Calculated properties

orthorhombic CsAgS (Cmcm) / r2SCAN+rVV10 / mean atomic volume: 32 Å³/atom